trigonal FeCo3Ni2 (space group P3m1, no. 156); HISS; electronic density of states near the Fermi level (within about 0.2 eV) 0.333 states/eV per atom; spin polarization P close to the Fermi level -41.63 %; maximum site-projected spin moment 3.253 μ_B
orthorhombic Cd3ZnSSe3 (space group Amm2, no. 38), neutral cadmium vacancy (V(Cd)) (next to 1 S and 3 Se), 32-atom cell, from the pure elements; rev-vdW-DF2 (remark: doubtful: it includes the strain energy of another functional's geometry); formation energy E_f 3.1 eV
orthorhombic TmAgSe2 (space group P212121, no. 19), (0 0 1) slab, 6.8 Å film; PBEsol; mean nearest-neighbour (NN) spacing 2.577 Å; separation of the film's two opposite outermost atomic planes 6.479 Å; closest atom–atom distance 2.495 Å
rhombohedral In5N2As2Sb (space group R3m, no. 160), (11-20) slab, 8.0 Å film; r2SCAN; γ_surf 0.2 J/m^2
tetragonal NiZrGeAs (space group P4/nmm, no. 129), (1 0 0) slab, 3.7 Å film; GAM (remark: doubtful: it includes the strain energy of another functional's geometry); γ_surf 1.3 J/m^2
Cu4O3 (space group I41/amd), Br substituting for O (site 1 of 2), 1 in 12; SevenNet-0 (machine-learned potential); substitution energy E_sub 2.2 eV
Cr2Te2BrI, Pb substituting for Cr (next to 2 Br and 4 Te) in a sheet, 1 in 12; PBEsol; electronic density of states near the Fermi level (within about 0.4 eV) 0.335 states/eV per atom; spin polarization P close to the Fermi level 66.19 %; total spin magnetic moment of the cell 32.43 μ_B; maximum site-projected spin moment 3.041 μ_B
trigonal FePb2C6N6 (space group P-3, no. 147), isolated sheet, 2 layers; HSE06; theoretical smallest valence-to-conduction band gap at the same k-point 4.527 eV
orthorhombic BSF (space group Amm2, no. 38), neutral native sulfur interstitial (S(i)), 24-atom cell; PBEsol; theoretical largest spacing between adjacent energy levels near the Fermi level 1.956 eV; theoretical highest occupied to lowest unoccupied eigenvalue gap 1.956 eV
NiAu3 (space group I4/mmm), Pd substituting for Au (site 3 of 3), 8.33% Pd; r2SCAN+rVV10 (remark: doubtful); total spin magnetic moment of the cell 0.009 μ_B; maximum site-projected spin moment 0.857 μ_B
trigonal Ag2Cu7 (space group P-31m, no. 162), (11-20) slab, 6.8 Å film; PBEsol; γ_surf 1.5 J/m^2
rhombohedral NiCuF6 (space group R-3, no. 148), (11-20) slab, 7.3 Å film; r2SCAN+rVV10 (remark: doubtful); EA 8.7 eV